When polar orthorhombic (Pca21) Hf0.5Zr0.5O2 with Sm on 12.5% of the cation sites and compensating vacancies on 3.12% of the O sites (stress-free, one quasi-random Hf14Zr14Sm4O62 cell, single domain, axis 1 the long one and 3 along the polarization as counted from fluorite) is calculated with r²SCAN (remark: not checked against measurements; the polar phase is strongly distorted; functionals disagree widely), the piezoelectric constant d33 is 0.7 pm/V and the piezoelectric constant d33,f of a clamped film (along c) is 0.15 pm/V.
We ran PBEsol on wurtzite-type AlN with scandium substituted on 16.7% of the cation sites (0 GPa, Al40Sc8N48 quasirandom supercell, single configuration) and found that its static permittivity perpendicular to c (at fixed strain) is 9.14 and its static permittivity along c (at fixed strain) is 11.66.
We ran DLPNO-CCSD(T)/CBS//B3LYP-D4 plus ωB97M-V/SMD solvation on the aqueous reaction CH6O6Si4 (SMILES C[Si]12O[SiH]3O[SiH](O[SiH](O3)O1)O2) + HF → CH7FO6Si4 (SMILES C[Si]1(F)O[SiH]2O[SiH](O)O[SiH](O2)O1) (1 mol dm⁻³ in pure water, undissociated forms, no explicit solvent) (remark: checked against only a few measurements; the continuum hydrates HF too weakly) and found that its Gibbs energy of reaction at 25 °C is -77.0 kJ/mol.
When transition state 2 of the SiF3-N(SiH3)2 + H2PO4⁻ reaction in water (Si-N cleavage, silicon nitride cluster model) (3 further explicit waters, etchant at 1 mol/L, associative path; at this point: H transfer) is calculated with ωB97M-V/SMD//B3LYP-D4, the Si-N Wiberg bond order (bond to the leaving group) is 0.75, the intrinsic atomic orbital charge on the central Si is 1.97 e and the intrinsic atomic orbital charge on the leaving N is -1.34 e.